First-principles data

Calculations on the aqueous oxidation of the Ge-Ge bond of GeH2(OH)-GeH3 (a cluster model of germanium) by H2O2 with HCl (3 further explicit waters, etchant at 1 mol/L, its parts already together, multistep oxidation) with PBE0-D3(BJ)/SMD//B3LYP-D4 (remark: this method missed its lab check) yield a Gibbs energy of the reactant complex relative to the separated reactants (25 °C) of 9.5 kJ/mol, a Gibbs energy of the first intermediate relative to the separated reactants (adduct, 25 °C) of 19.8 kJ/mol, a Gibbs energy of the second transition state relative to the separated reactants (H transfer, 25 °C) of 27.3 kJ/mol, a Gibbs energy of the second intermediate relative to the separated reactants (adduct, 25 °C) of 24.8 kJ/mol, a Gibbs energy of the third transition state relative to the separated reactants (2 Ge-O bonds form, Ge-Ge breaks and O-O breaks, 25 °C) of 100.7 kJ/mol and a Gibbs energy of the product complex relative to the separated reactants (25 °C) of -361.0 kJ/mol.

Calculations on the band of the O-H stretch of weakly hydrogen-bonded OH bonded to Si (the higher in wavenumber of 2 such; 3 modes per cell) at the reacting site before the step O-H* + SiPh(OMe)3 → O-SiPh(OMe)2* + MeOH on α-cristobalite SiO2(101) slab bearing 4.9 single silanols (≡Si-OH) per square nanometer of surface (1.6 nm² cell) with r2SCAN+rVV10 (remark: such values missed their lab check in r2SCAN+rVV10; rough for a hydrogen-bonded group) yield an anharmonic wavenumber (Morse estimate) of 3582 cm-1.

With r2SCAN molecular dynamics, we obtain for the recoil ejection of GaCl from the surface of Cl-modified GaAs(110) (5.9 Cl nm⁻² added to the bare surface) (kick along the outward normal to the group GaCl as a whole, which has 2 Ga-As and 1 Ga-Cl bonds to the surface and whose Ga lies 1.95 Å below the highest atom, 1.35 nm² cell at 0 K, one trajectory after a recoil of 4.296 eV) a rise of the GaCl (at 21.09 fs) of 0.580 Å, a rise of the GaCl (at 42.07 fs) of 1.07 Å, a rise of the GaCl (at 66.58 fs) of 1.52 Å, a rise of the GaCl (at 102.31 fs) of 2.01 Å, a rise of the GaCl (at 151.43 fs) of 2.52 Å and a rise of the GaCl (at 205.01 fs) of 3.03 Å.

Calculations on Ni interstitial in a-InGaZnO4 (charge +2, mean over cells) with r²SCAN (remark: not checked against measurements; a learned potential made the glass) yield a barrier to migrate 10 Å from its lowest site of 2.15 eV.

Calculations on an O atom (bonded to 1 In and 3 Zn at 1.96 to 2.22 Å) in amorphous In-Ga-Zn-O (In:Ga:Zn = 1:1:2) (defect-free, quenched sample 7) with LAK on r2SCAN geometries (remark: such values missed their lab check; a learned potential made the glass) yield a quadrupole coupling C_Q of ¹⁷O of 2.35 MHz.

With r2SCAN+rVV10, we obtain for OH adsorbed on hydroxylated wurtzite ZnO(0001), with 5.6 bridging OH per nm² (coverage 0.92 per nm², intact) (remark: not checked against measurements; the program warned about an electronic state; a self-trapped state could be lower; the gap nearly closes, so it's sensitive to the cell and method; the slab has an unscreened polarization field; a bond of the surface opens) an adsorption energy (negative if bound) of -1.76 eV.

With r2SCAN+rVV10 on rescaled r2SCAN geometries, we obtain for He_i diffusion in cobalt disilicide (space group Fm-3m, cubic) (on the way He takes a site of Co and pushes that atom out) (remark: not checked against measurements) a migration barrier for diffusion in three dimensions (without zero-point energy) of 2.48 eV and a migration barrier for diffusion in three dimensions (with zero-point energy from r2SCAN) of 2.47 eV.

Calculations on cubic SrTiO3 (Pm-3m) with W at 6.25% of the Ti positions and a dopant density of 1.0 × 10²¹ /cm³ (periodic array of neutral dopants, at the undoped r2SCAN lattice, no spin-orbit coupling) with TASK on r2SCAN geometries (remark: the same calculation in HSE06 missed its lab check) yield a Fermi level above the valence band edge of 3.051 eV, an optical effective mass of the electrons of 0.783 m_e and a unscreened plasma energy of 1.92 eV.

Calculations on the gas-phase oxidative addition IrCp(CO) + GeH4 → IrH(GeH3)Cp(CO) with PBE0-D3(BJ)//ωB97X-D3(BJ) (remark: the same calculation in ωB97M-V missed its lab check on transition metals' reaction enthalpies; strong spin-orbit coupling is left out) yield a reaction enthalpy at 298 K of -291.1 kJ/mol.

Calculations on the V_Al–He complex in rhodium aluminide (space group Pm-3m, cubic) (He next to 8 Rh and 6 Al, including the vacancy's formation, He taken from He gas, removed Al referred to the pure element) with PBEsol on rescaled r2SCAN geometries (remark: not checked against measurements) yield a solution energy (without zero-point energy) of 3.76 eV and a solution energy (with zero-point energy from r2SCAN) of 3.85 eV.

Calculations on a single Ti atom adsorbed at an A-type, square-microfaceted step of Al(111) with transition-state theory on r2SCAN+rVV10 (remark: this method missed its lab check on barriers; the adatom is metastable, as it's lower once it enters or rearranges the surface; only a scale, as the barrier is under 3 kT) yield a rate per path of hopping on the terrace (400 °C) of 2.9e+11 s⁻¹.

Calculations on the recoil ejection of Ti from the surface of TiN(100) slab, bare before N was replaced by 2 O at 11.2 per nm² (kick along the outward normal to the Ti atom, which has 5 Ti-O bonds to the surface and lies 0.44 Å below the highest atom, 0.71 nm² cell at 0 K, one trajectory after a recoil of 11.6 eV) with r2SCAN molecular dynamics yield a rise of the Ti (at 8.05 fs) of 0.54 Å, a rise of the Ti (at 16.75 fs) of 1.07 Å, a rise of the Ti (at 24.8 fs) of 1.52 Å, a rise of the Ti (at 36.21 fs) of 2.05 Å, a rise of the Ti (at 50.79 fs) of 2.57 Å and a rise of the Ti (at 67.63 fs) of 3.05 Å.

Calculations on a Hf atom (bonded to 5 O at 2.01 to 2.17 Å and 1 Hf at 3.46 Å; 2.0 Å from the defect's centre; 6.7 Å into the amorphous HfO2 from the interface) at an O vacancy (charge 0; 6.6 Å into the amorphous HfO2 from the interface) in a stack of HfO2 on Si(001) with r2SCAN ΔSCF on HSE06 geometries (remark: atoms' shifts narrowly missed their lab check; one small model of the interface; a final state kept from drawing electrons into an empty level; the frozen core made Hf's shifts 21% too large in test molecules) yield a core-level Hf 4f binding-energy shift (relative to the mean line inside the amorphous HfO2 without the defect) of -0.45 eV.

Calculations on CHCHCCH* dissociation into C2H2* and CHC* on Ir(100) with r2SCAN+rVV10//rev-vdW-DF2 (remark: the same calculation in rev-vdW-DF2 missed its lab check) yield an activation barrier from the adsorbed reactant of 1.23 eV.

With rev-vdW-DF2, we obtain for an adlayer of P(CH3)3 on Al/Cu-terminated θ-CuAl2(101) (1.41 nm² cell) a work function (0.7 per nm²) of 3.56 eV, a mean Bader charge per adsorbate (0.7 per nm²) of -0.03 e, a work function (1.4 per nm²) of 3.00 eV, a mean Bader charge per adsorbate (1.4 per nm²) of 0.02 e, a work function (2.1 per nm²) of 2.63 eV and a mean Bader charge per adsorbate (2.1 per nm²) of 0.01 e.

Calculations on the band of the symmetric Mo-F stretch of F bonded to Mo (mixed with the motion of the slab's own bonds; one mode per cell) at the reacting site after the step N-H* + MoF6 → N-MoF5* + HF on β-Si3N4(0001) with 6.0 NH2 and 6.0 NH per nm² (1.5 nm² cell) with GGA-PBEsol (remark: not checked against measurements; other bonds also changed, which the equation doesn't show; the product may have lower forms; less sure, as it couples to atoms that were held) yield an infrared intensity (per cell, field normal to the surface) of 5.0 km/mol.

With r2SCAN+rVV10, we obtain for monolayer MoS2, after adsorbing 8.6 F per nm² (1.40 nm² cell) (remark: a rebuilt layer, which a real surface needn't reach) a mean length of the intact back bonds to S before the modification (surface Mo bonded to 1 F of the added atoms) of 2.403 Å and a mean length of the intact back bonds to S after the modification (surface Mo bonded to 1 F of the added atoms) of 2.401 Å.

Calculations on a Be–P defect pair (BeGa–PN) in wurtzite gallium mononitride (charge +1) with r²SCAN (remark: such values missed their lab check) yield an initial-state N 1s binding-energy shift from the perfect crystal (one atom 1.5 Å from the defect's centre) of 1.26 eV, an initial-state N 1s binding-energy shift from the perfect crystal (mean over 2 atoms 2.2 Å from the defect's centre) of -0.01 eV, an initial-state N 1s binding-energy shift from the perfect crystal (one atom 3.2 Å from the defect's centre) of 0.06 eV, an initial-state N 1s binding-energy shift from the perfect crystal (one atom 3.6 Å from the defect's centre) of 0.09 eV, an initial-state N 1s binding-energy shift from the perfect crystal (mean over 2 atoms 4.2 Å from the defect's centre) of 0.67 eV and an initial-state N 1s binding-energy shift from the perfect crystal (one atom 4.3 Å from the defect's centre) of 0.61 eV.

Calculations on a Zn atom (bonded to 4 O at 1.95 to 2.02 Å) in amorphous indium-zinc oxide (1:5 In:Zn) (defect-free, quenched sample 3) with r2SCAN with semicore states (remark: such values missed their lab check; a learned potential made the glass) yield a quadrupole coupling C_Q of ⁶⁷Zn of 12.5 MHz.

Calculations on the etch step (*Si)3Si(OH) + H2O(g) + NH3(g) → (*Si)2Si(OH)2 + *SiH + NH3(g) (H2O breaking the Si-Si back bond, with NH3 as the proton's relay) on Si(111), with one H on each top Si atom (1.15 nm² cell) with r2SCAN+rVV10 (remark: its k-points omit Γ, so the gap may be too wide) yield a highest occupied level of the slab (before the step, relative to vacuum) of -4.98 eV, a lowest unoccupied level of the slab (before the step, relative to vacuum) of -3.56 eV, a highest occupied level of the slab (after the step, with any gaseous product gone, relative to vacuum) of -4.97 eV and a lowest unoccupied level of the slab (after the step, with any gaseous product gone, relative to vacuum) of -3.49 eV.

Calculations on a Si–H defect pair (Si_Al–H_i) in rhombohedral perovskite lanthanum aluminium oxide (charge 0, C1 symmetry, local vibrational mode: the 2nd highest of 3) with PBEsol at r2SCAN's lattice (remark: may depend on the cell's size and k-points) yield a harmonic wavenumber of 1279 cm-1.

Calculations on O2 adsorbed on fluorinated α-Al2O3(0001), with 5.1 terminal F and 5.1 bridging F per nm² (coverage 0.73 per nm², intact) with RPBE-D3//r2SCAN+rVV10 (remark: not checked against measurements) yield an adsorption energy (negative if bound) of -0.09 eV.

Calculations on a Ga atom (neighbours O at 1.83, 1.84 and 1.89 Å; H at 1.56 Å; nearest metal Ga at 3.12 Å; 1.5 Å from the defect) at an O vacancy holding two H (charge +2; as one H on metal and a hydroxyl; the missing O was bonded to 3 Ga; nearest metals Ga at 1.5 Å, Zn at 2.9 Å, Ga at 3.0 Å, Ga at 3.0 Å and Ga at 3.0 Å) in amorphous In-Ga-Zn oxide (In:Ga:Zn = 1:4:1) with LAK ΔSCF on r2SCAN geometries (remark: not checked against measurements; a learned potential made the glass; includes a lasting rearrangement of the glass; without the cell's charged background, about 0.2 eV higher per unit of positive charge) yield a core-level Ga 2p binding-energy shift (relative to its element's mean in the defect-free film) of -0.31 eV.

Calculations on 4H-SiC(0001), with one H on each top Si atom, after adsorbing 4.1 HF per nm² (0.98 nm² cell) with rev-vdW-DF2//r2SCAN+rVV10 (remark: a rebuilt layer, which a real surface needn't reach; on the hexagonally stacked one of this polytype's two terraces; r2SCAN+rVV10 missed its lab check on level shifts) yield a shift of the vacuum level from the unmodified surface (against the potential deep in the slab) of 0.60 eV.

With HSE06, we obtain for a Ba–Sn defect pair (BaHf–SnHf) in monoclinic hafnium(IV) oxide (space group P2_1/c, monoclinic) (charge -1, spin 1/2, about C1 symmetry, nucleus: O with 1 Sn at 1.99 Å, 1 O at 2.04 Å, 2 Hf at 2.08 to 2.85 Å and 1 Ba at 2.48 Å, 2.04 Å from the atom with the most spin) a net p spin on the atom (in its PAW sphere) of 0.372 electrons.

With r2SCAN on HSE06 geometries, we obtain for a N–S defect pair (NO–SO) in β-gallium sesquioxide (space group C2/m, monoclinic) (charge 0, spin 1/2, on the O site with 3 Ga at a mean 1.91 Å and the O site with 3 Ga at a mean 1.87 Å, about C1 symmetry, nucleus: O with 3 Ga at 1.85 to 1.97 Å, 2.64 Å from the atom with the most spin) (remark: this charge is never the stable one; in a test radical the isotropic part was over 25% off the all-electron value) an isotropic ¹⁷O hyperfine coupling a of -25.1 MHz and an axial ¹⁷O hyperfine coupling b (A∥ = a + 2b) of -12.0 MHz.

Calculations on an O atom (bonded to 3 In and 1 Ga; 3.21 Å from the defect) at an O vacancy (charge 0; the missing O was bonded to 1 In, 1 Ga and 1 Zn; nearest metals Zn at 1.6 Å, Ga at 1.6 Å, In at 2.2 Å, Ga at 3.2 Å and Ga at 3.7 Å) in amorphous In-Ga-Zn oxide (In:Ga:Zn = 3:2:1) with LAK on r2SCAN geometries (remark: such values missed their lab check; a learned potential made the glass; the sign means little, as η is near 1) yield a quadrupole coupling C_Q of ¹⁷O of -2.63 MHz.

Calculations on a Zn atom (bonded to 4 O; 2.47 Å from the defect) at an O vacancy (charge 0; the missing O was bonded to 1 Ga and 3 Zn; nearest metals Ga at 1.4 Å, Zn at 2.0 Å, Zn at 2.4 Å, Zn at 2.5 Å and Ga at 3.4 Å) in amorphous gallium-zinc oxide (1:2 Ga:Zn) with r²SCAN (remark: not checked against measurements; a learned potential made the glass; includes a lasting rearrangement of the glass; with the core hole its sign may differ) yield an initial-state Zn 1s binding-energy shift (relative to its element's mean in the defect-free film) of -0.01 eV and an initial-state Zn 1s binding-energy shift (relative to the same atom without the defect) of -0.44 eV.

With ωB97M-V/C-PCM//B3LYP-D4, we obtain for the aqueous cleavage of the Si-O bond of Si(C6H5)(OH)2-OSiH3 (a cluster model of a low-k film or a silane's monolayer) by F⁻ (3 further explicit waters, etchant at 1 mol/L, associative path) (remark: this method missed its lab check; the change with temperature is unreliable) a log10 of the Eyring rate per bond in s⁻¹ (80 °C, 1 mol/L of etchant) of 2.8.

Calculations on the aqueous cleavage of the Ge-O bond of Ge(GeH3)(OH)2-OGeH3 (a cluster model of germanium's native oxide) by water (3 further explicit waters, in pure water, associative path) with PBE0-D3(BJ)/SMD//B3LYP-D4 (remark: this method missed its lab check) yield a Gibbs energy barrier at 25 °C (largest rise from the reactants or any minimum reached first) of 85.8 kJ/mol and a log10 of the Eyring rate per bond in s⁻¹ (25 °C, in pure water) of -2.2.

Calculations on a Ge–vacancy defect pair (GeY–VO) in C-type yttrium sesquioxide (charge -2, spin 1/2, on the Y site with 6 O at a mean 2.28 Å, about C1 symmetry) with r2SCAN on HSE06 geometries yield a net spin on all the Ge atoms of 0.62 electrons, a net spin on all the O atoms of 0.24 electrons and a net spin on all the Y atoms of 0.14 electrons.

With r²SCAN, we obtain for a Ge–Ge defect pair (GeLa–GeLa) in hexagonal lanthanum sesquioxide (space group P-3m1, trigonal) (in its lowest form at each charge) (remark: the pair may not be bound; not checked against measurements) a relaxation volume (charge +2, Fermi level at the valence band top) of -2.6 Å³, a relaxation volume (charge +2, Fermi level at the conduction band bottom) of -2.0 Å³, a slope of the formation energy with tensile biaxial strain in the (001) plane (charge +2, Fermi level at the valence band top) of 411 meV/%, a slope of the formation energy with tensile strain under uniaxial stress along [100] (charge +2, Fermi level at the valence band top, minimum over orientations) of -97 meV/% and a slope of the formation energy with tensile strain under uniaxial stress along [100] (charge +2, Fermi level at the valence band top, maximum over orientations) of 173 meV/%.